Computed values

| formula | space group | functional | result |
|---|---|---|---|
| Ca2MgIn3 | Fmmm | r²SCAN | mean Bader basin volume (Ca) 15.8 Å³; mean Bader basin volume (Mg) 11.0 Å³; mean Bader basin volume (In) 39.5 Å³ |
| Tl3Th2PuTe6 | C2/m | r2SCAN+rVV10 | mean Bader basin volume (Tl) 32.0 Å³; mean Bader basin volume (Th) 25.3 Å³; mean Bader basin volume (Pu) 24.7 Å³; mean Bader basin volume (Te) 42.5 Å³ |
| Rb5SiO4(OH) | C2/m | r²SCAN | mean Bader basin volume (Rb) 25.2 Å³; mean Bader basin volume (H) 3.6 Å³; mean Bader basin volume (Si) 2.9 Å³; mean Bader basin volume (O) 18.7 Å³ |
| triclinic C26H22N4O10Zn2 | No. 2 | r2SCAN+rVV10 | mean Bader basin volume (N) 12.8 Å³; mean Bader basin volume (H) 6.0 Å³; mean Bader basin volume (Zn) 10.7 Å³; mean Bader basin volume (C) 9.2 Å³; mean Bader basin volume (O) 16.0 Å³ |
| tetragonal HfCrGa5 | No. 123 | r²SCAN | mean Bader basin volume (Hf) 14.8 Å³; mean Bader basin volume (Cr) 12.4 Å³; mean Bader basin volume (Ga) 18.0 Å³ |
| tetragonal La2YAl2 | No. 127 | r²SCAN | mean Bader basin volume (La) 28.1 Å³; mean Bader basin volume (Y) 27.1 Å³; mean Bader basin volume (Al) 34.4 Å³ |
| triclinic Pd8BiSb2 | No. 2 | r²SCAN | mean Bader basin volume (Pd) 17.1 Å³; mean Bader basin volume (Bi) 20.4 Å³; mean Bader basin volume (Sb) 17.1 Å³ |
| tetragonal BaIrIn3 | No. 107 | r²SCAN | mean Bader basin volume (Ba) 27.5 Å³; mean Bader basin volume (Ir) 29.3 Å³; mean Bader basin volume (In) 25.9 Å³ |
| monoclinic Fe2AsTe3 | No. 6 | r²SCAN | mean Bader basin volume (Fe) 12.0 Å³; mean Bader basin volume (As) 21.4 Å³; mean Bader basin volume (Te) 25.5 Å³ |
| tetragonal Ti2NbRu3 | No. 123 | r²SCAN | mean Bader basin volume (Ti) 9.1 Å³; mean Bader basin volume (Nb) 13.3 Å³; mean Bader basin volume (Ru) 19.2 Å³ |
| AlNbBr8 | Cmcm | r2SCAN+rVV10 | mean Bader basin volume (Al) 5.3 Å³; mean Bader basin volume (Nb) 12.5 Å³; mean Bader basin volume (Br) 37.2 Å³ |
| hexagonal Ti2Cr3Si | No. 194 | r²SCAN | mean Bader basin volume (Ti) 10.4 Å³; mean Bader basin volume (Cr) 13.7 Å³; mean Bader basin volume (Si) 17.2 Å³ |
| triclinic Ac3PdO6 | No. 2 | r²SCAN | mean Bader basin volume (Pd) 17.9 Å³; mean Bader basin volume (Ac) 21.3 Å³; mean Bader basin volume (O) 14.4 Å³ |
| tetragonal ScNb4C4 | No. 87 | r²SCAN | mean Bader basin volume (Sc) 10.4 Å³; mean Bader basin volume (Nb) 13.5 Å³; mean Bader basin volume (C) 12.5 Å³ |
| trigonal Tl2Sn2Si2O7 | No. 164 | r²SCAN | mean Bader basin volume (Tl) 27.1 Å³; mean Bader basin volume (Sn) 23.6 Å³; mean Bader basin volume (Si) 2.8 Å³; mean Bader basin volume (O) 15.7 Å³ |
| orthorhombic YCu2Ga5 | No. 71 | r²SCAN | mean Bader basin volume (Y) 16.9 Å³; mean Bader basin volume (Cu) 15.4 Å³; mean Bader basin volume (Ga) 17.1 Å³ |
| monoclinic Sr2CaYS4 | No. 10 | r²SCAN | mean Bader basin volume (Sr) 18.6 Å³; mean Bader basin volume (Ca) 13.4 Å³; mean Bader basin volume (Y) 15.6 Å³; mean Bader basin volume (S) 32.2 Å³ |
| Sc3ZnAl2 | P4/mmm | r²SCAN | mean Bader basin volume (Sc) 12.5 Å³; mean Bader basin volume (Zn) 23.5 Å³; mean Bader basin volume (Al) 26.4 Å³ |
| monoclinic La2PdAu2 | No. 12 | r²SCAN | mean Bader basin volume (La) 22.7 Å³; mean Bader basin volume (Pd) 22.7 Å³; mean Bader basin volume (Au) 28.9 Å³ |
| monoclinic LaGaSn | No. 9 | r²SCAN | mean Bader basin volume (La) 24.8 Å³; mean Bader basin volume (Ga) 23.7 Å³; mean Bader basin volume (Sn) 32.1 Å³ |
| K4Au2SbAs | Amm2 | r2SCAN+rVV10 | mean Bader basin volume (K) 23.1 Å³; mean Bader basin volume (Au) 34.7 Å³; mean Bader basin volume (Sb) 46.1 Å³; mean Bader basin volume (As) 39.2 Å³ |
| triclinic Y3Mn2Ru4 | No. 2 | r²SCAN | mean Bader basin volume (Y) 14.9 Å³; mean Bader basin volume (Mn) 15.2 Å³; mean Bader basin volume (Ru) 21.5 Å³ |
| WTe3 | P21/c | r2SCAN+rVV10 | mean Bader basin volume (W) 16.7 Å³; mean Bader basin volume (Te) 31.5 Å³ |
| orthorhombic ScHfCu10 | No. 47 | r²SCAN | mean Bader basin volume (Sc) 11.7 Å³; mean Bader basin volume (Hf) 15.0 Å³; mean Bader basin volume (Cu) 13.6 Å³ |